DFT results

Calculations on NO adsorbed on hydroxylated monoclinic ZrO2(-111), with 4.5 bridging OH per nm² (coverage 0.75 per nm², intact) with HSE06-D3//r²SCAN+rVV10 (remark: not checked against measurements) yield an adsorption energy (negative if bound) of -0.40 eV.
With r²SCAN+rVV10//rev-vdW-DF2, we obtain for CF3CHO adsorbed on Rh(111) (remark: the same calculation in rev-vdW-DF2 missed its lab check; the slab's lower magnetic state isn't used) an adsorption energy E_ads (negative = bound) of -1.63 eV and a formation energy (gas-phase reference states: H2O, CH4, HF, H2) of 3.55 eV.